Simulation summary

When GaAl2P2Sb (space group No. 8) is calculated with r2SCAN+D3(BJ) (remark: doubtful: it includes the strain energy of another functional's geometry), the E_f is -0.5 eV per atom. We ran PBEsol on Zr2VCN2 (space group No. 156) and found that its E_f is -1.4 eV per atom. When dolomite-type MgCdC2O6 (space group R-3) is calculated with r2SCAN (remark: doubtful: it includes the strain energy of another functional's geometry), the E_f is -1.9 eV per atom. When PtAgCu2 (space group No. 119) is calculated with PBE, the E_f is 0.0 eV per atom. We ran MS2 on Au2BiSn (space group P-6m2) (remark: doubtful: it includes the strain energy of another functional's geometry) and found that its E_f is -0.1 eV per atom. We ran r2SCAN on ZrNbN (space group No. 156) and found that its E_f is -1.2 eV per atom. We ran PBEsol on WSiC2 (space group No. 156) and found that its E_f is 0.3 eV per atom. We ran PET-MAD-S 1.6 (machine-learned potential) on HfSiC2 (space group P3m1) and found that its E_f is -0.2 eV per atom. We ran PBE on TiRu2Al (space group P4/mmm) and found that its E_f is -0.7 eV per atom. We ran PBEsol on Ta2VN3 (space group No. 187) and found that its E_f is -1.3 eV per atom. We ran PBEsol on HfTaN2 (space group No. 187) and found that its E_f is -1.5 eV per atom. We ran r2SCAN on cubic BAs (space group F-43m) (remark: doubtful: it includes the strain energy of another functional's geometry) and found that its E_f is -0.1 eV per atom. We ran PBE on MgBe7 (space group No. 187) and found that its E_f is 0.3 eV per atom. We ran MACE-MPA-0 (machine-learned potential) on AlB2N2P (space group No. 119) and found that its E_f is -0.6 eV per atom. When TaWN2 (space group No. 187) is calculated with PBEsol, the E_f is -0.8 eV per atom. When TiCuAl (space group No. 216) is calculated with PBEsol, the E_f is -0.2 eV per atom. We ran MACE-MPA-0 (machine-learned potential) on RuIrGeV (space group No. 99) and found that its E_f is -0.3 eV per atom. We ran PBE on Ga2AlP2As (space group P3m1) and found that its E_f is -0.4 eV per atom. We ran PW91 on W2AlN (space group No. 194) (remark: doubtful: it includes the strain energy of another functional's geometry) and found that its E_f is 0.0 eV per atom. When LaRu2Si2 (space group No. 139) is calculated with LAK, the E_f is -0.9 eV per atom. We ran PBEsol on Pd2GeSi (space group Pmm2) and found that its E_f is -0.5 eV per atom. We ran LDA on Mg4RhAu3 (space group No. 229) and found that its E_f is -0.6 eV per atom. We ran r2SCAN on InAuPdAg (space group No. 156) and found that its E_f is -0.2 eV per atom. We ran PBE on Al2AsP (space group No. 166) and found that its E_f is -0.3 eV per atom. When MoSi2C3 (space group No. 156) is calculated with r2SCAN+SOC, the E_f is 0.0 eV per atom. We ran PET-MAD-S 1.6 (machine-learned potential) on TiAgAl2 (space group No. 156) and found that its E_f is 0.0 eV per atom. We ran r2SCAN on TaScS2 (space group No. 187) and found that its E_f is -1.1 eV per atom. We ran MACE-MPA-0 (machine-learned potential) on Nb2CGa MAX phase (space group No. 194) and found that its E_f is -0.6 eV per atom. When WMoN2 (space group No. 44) is calculated with PBEsol, the E_f is -0.4 eV per atom. When TiSi (titanium monosilicide) (space group No. 225) is calculated with PBEsol, the E_f is -0.5 eV per atom. Experiment gives TiSi (Pnma) a formation enthalpy of -159 kJ/mol. When Pd2AuInSn (space group P3m1) is calculated with r2SCAN+SOC (remark: doubtful: it includes the strain energy of another functional's geometry), the E_f is -0.4 eV per atom. We ran MACE-MPA-0 (machine-learned potential) on WMo3 (space group No. 123) and found that its E_f is 0.0 eV per atom.